Calculated properties

We ran PBEsol on Ga₃Al₂PSb₄ (space group Imm2) and found that its density is 4.809 g cm⁻³, its average nearest-neighbour interatomic distance is 2.578 Å, its lattice parameter a is 4.244 Å, its unit-cell edge length b is 4.249 Å, its c-axis lattice parameter is 29.91 Å and its mean bond length between the P site and its 4 nearest neighbours is 2.459 Å.
We ran SevenNet-0+D3(BJ) (machine-learned potential) on Ga₃Al₃N₂P₄ (space group Cm) (ε_biax = -1.6% in the (010) plane) and found that its strain energy E_s is 3.633 meV per atom and its half-trace of the in-plane stress tensor (compression negative) is -2.025 GPa.
We ran PET-MAD-S 1.6 (machine-learned potential) on Pb₄Sn₃S₅Se₂ (space group R3m) (remark: without LO-TO splitting) and found that its highest optical phonon frequency at Γ is 237 cm⁻¹.
When TiZrMo₄N₆ (space group P3m1) is calculated with PBE, the mean density of states in a window of roughly ±0.4 eV centred on E_F is 0.414 states/eV per atom.
When CaCu5-type LaNi5 (space group P6/mmm) is calculated with LDA, the mean density of states in a window of roughly ±0.2 eV centred on E_F is 1.189 states/eV per atom, the maximum atom-resolved spin moment is 0.001 μ_B and the spin polarization near the Fermi level is -22.92 %.
We ran PBE on a 2D form of ordered MoS₀.₅Se₁.₅ (remark: doubtful) and found that its E_vac − E_VBM is 5.33 eV.
When ordered In₀.₅Ga₀.₅Se (space group P4/mmm) is calculated with PET-OMAD-S (machine-learned potential), the volume per atom is 22.5 Å^3/atom.
When CdMnS2 (space group C2/m) is calculated with PBE, the total magnetic moment per atom is 0.00 μ_B/atom.
When Ta5Pt3Si8 (space group Pm) is calculated with PET-OMAD-S (machine-learned potential) (remark: without LO-TO splitting), the highest optical phonon frequency at Γ is 462 cm⁻¹.
When Mg2Cu (space group Fddd) (+2% uniaxial strain along [010]) is calculated with LDA, the calculated band gap is 0.00 eV. Experimentally, unstrained Mg2Cu (Fddd) has a band gap of 0 eV (metallic, no gap).
When TaAl3 (space group I4/mmm) (on the lattice of HfAl3) is calculated with PBE, the mean density of states in a window of roughly ±0.2 eV centred on E_F is 0.206 states/eV per atom, the Fermi-surface average of v_F is 3.480 10⁵ m/s, the intraband plasma frequency ω_p (isotropic average) is 2.071 eV, the Drude plasma energy ħω_p along the c axis is 2.244 eV, the product of resistivity and electron mean free path, averaged over directions is 44.89 10⁻¹⁶ Ω m² and the ρ_0λ within the basal plane is 50.88 10⁻¹⁶ Ω m².
We ran r²SCAN on HfN (space group P63/mmc) (+1.2% uniaxial strain along [0001]) and found that its mean density of states in a window of roughly ±0.2 eV centred on E_F is 0.261 states/eV per atom, its strain energy E_s is 2.795 meV per atom and its uniaxial stress (tension positive) is 6.577 GPa.
We ran r²SCAN on NbReS₄ (space group P6̄m2) and found that its mean density of states in a window of roughly ±0.2 eV centred on E_F is 0.726 states/eV per atom.
When ordered Hf₀.₅Zr₀.₅S₂ (space group I4̄m2) is calculated with PBE, the G_VRH is 23.52 GPa, the Hill-averaged Young's modulus is 61.55 GPa, the second-order elastic constant C11 is 198.9 GPa, the second-order elastic constant C12 is 38.46 GPa and the second-order elastic constant C13 is 23.76 GPa.
When Cu₃TaAs₂I₂ (space group Cmm2) (ε_biax = +0.75% in the (010) plane) is calculated with PET-MAD-S 1.6 (machine-learned potential), the strain energy E_s is 0.569 meV per atom and the half-trace of the in-plane stress tensor (compression negative) is 0.459 GPa.
When Ca₂TiNbO₆ (space group P4/mmm) is calculated with SevenNet-l3i5 (machine-learned potential), the min. optical phonon freq. at Γ (imag. as negative) is -92.91 cm⁻¹.
We ran PBE+D3(BJ) on Ga₄Te₂SeS (space group P3m1) and found that its ΔH_f is -0.43 eV per atom.
We ran vdW-DF2 on NaAgLi₂H₈N₄ (space group C2) (+3.6% strain applied along the [001] axis) and found that its electron effective mass is 0.56 m_0.
When Na₂S (space group P6₃/mmc) is calculated with PBE, the calculated band gap is 1.69 eV.
When LuLaIr₆B₄ (space group P6/mmm) (-1.5% strain applied along the [0001] axis) is calculated with PBE, the lattice parameter a is 5.500 Å, the c-axis lattice parameter is 6.279 Å, the density is 15.25 g cm⁻³, the average nearest-neighbour interatomic distance is 2.371 Å, the shortest B nearest-neighbour distance is 2.206 Å and the maximum distance from B to its first-shell neighbors is 2.259 Å.
When Ba₂ZrTiO₆ (space group P4/mmm) is calculated with PET-MAD-S 1.6 (machine-learned potential), the min. optical phonon freq. at Γ (imag. as negative) is -286.5 cm⁻¹.
We ran LDA on ordered W₀.₂₅Mo₀.₇₅N (space group P6̄m2) (+3% strain applied along the [11̄00] axis) and found that its average strain perpendicular to the loading direction is -0.696 %.
We ran GW (G0W0 from LDA) on NaI (space group Fm3̄m) (ε_biax = +2.4% in the (110) plane) and found that its calculated band gap is 5.49 eV. In the lab, unstrained NaI (rock salt, Fm-3m) shows a band gap of 5.9 eV (mostly low-temperature values).
We ran WC on PdNi₂ (space group I4/mmm) (ferromagnetic (110) planes stacked antiferromagnetically) and found that its calculated band gap is 0.00 eV.